Simulation summary

PBE0-D3(BJ) predicts that gaseous GeMe2(OH)2 has a dipole moment μ of 0.78 D, an ε_HOMO of -8.17 eV, a theoretical HOMO–LUMO gap of 7.74 eV, a zero point energy of 264.9 kJ mol⁻¹, a standard entropy S° at 298 K of 380 J/(mol K) and a wavenumber of the strongest IR-active mode in the harmonic approximation of 688 cm^-1.

LAK on r2SCAN geometries gives a 3C-SiC crystal (F-43m) with 3.0×10²¹ tellurium atoms per cubic centimeter incorporated on 6.25% of its carbon sites (periodic neutral impurities, r2SCAN lattice of the undoped host, spin-orbit coupling neglected) (remark: not checked against measurements) an electron Fermi energy (EF − Ec) with the donors replaced by host atoms and their electrons compensated by jellium of 1.415 eV.

r2SCAN with HSE06 band edges gives Ru_Hf in m-hafnia a ZPL energy for electron capture by the 0 charge state of 2.88 eV, a dFC (electron capture, initial charge state 0) of 0.82 eV, a mean energy of the phonons coupled to electron capture by a center of charge 0 of 74 meV, a Huang–Rhys factor S (lower bound, electron capture, q = 0) of 11.0, a classical electron capture barrier ΔEb (initial charge 0) of 1.29 eV and an emission bandwidth at 300 K for electron capture by a center of charge 0 of 0.61 eV.

harmonic transition-state theory on r2SCAN+rVV10//rev-vdW-DF2 predicts that the elementary step NH3* → NH2* + H* on C6H6-covered Mo(110) with 1.1 preadsorbed C6H6 per nm² (cell cross-section 1.75 nm^2) (remark: the same calculation in rev-vdW-DF2 missed its lab check on clean surfaces' barriers) has a log₁₀ of the forward rate constant kf (s⁻¹) at 200 °C of 5.6, a log₁₀ of the forward rate constant kf (s⁻¹) at 300 °C of 6.7, a log₁₀ of the forward rate constant kf (s⁻¹) at 400 °C of 7.6 and a log10 of the reverse rate coefficient in s⁻¹ per surface site at 300 °C, for unit coverages of the reacting species of -1.8.

r2SCAN on HSE06 geometries gives a nearest-neighbor Sn_Ga–N_O pair in monoclinic InGaZnO4 (IGZO) (P2/m, No. 10) (Ga and Zn ordered in rows, charge +1, spin 1/2, on the O site with 2 Ga and 2 Zn at a mean 2.03 Å, about C1 symmetry, nucleus: N with 1 Ga at 1.92 Å, 1 Zn at 1.98 Å and 1 Sn at 2.03 Å, part of the defect and with the most spin) a ¹⁴N nuclear quadrupole coupling constant of 3.81 MHz and a net unpaired spin inside the atomic Voronoi polyhedron of 0.792 electrons.

r2SCAN+rVV10 predicts that wurtzite-structure AlN containing 4.17 at.% calcium and 4.17 at.% germanium relative to total cations (zero external stress, random alloy modelled by one Al44Ca2Ge2N48 SQS) has an effective coordination number (ECN) of N of 3.9 and a mean bond length around N of 1.894 Å.

B2GP-PLYP-D3(BJ)//ωB97X-D3(BJ) predicts that the reaction W(C6H6)(CO)2(g) + e⁻ → W(C6H6)(CO)⁺(g) + CO(g) + 2e⁻ (remark: not checked against measurements) has a 0 K thermochemical threshold energy of 9.17 eV.

r2SCAN-D4/SMD//B3LYP-D4 predicts that the Si(OSiH3)F2-OSiH3 + HF2⁻ + NH4⁺ reaction (aqueous, Si-O cleavage, SiO2 cluster model) (associative mechanism, 3 additional explicit waters, preformed etchant complex at 1 mol/L) (remark: this method missed its lab check) has an overall free-energy barrier ΔG‡ (25 °C, largest climb from the reactants or any earlier minimum) of 20.7 kJ mol⁻¹ and a log10 k (Eyring, per bond, k in s⁻¹, 25 °C, 1 M preassociated etchant) of 9.2.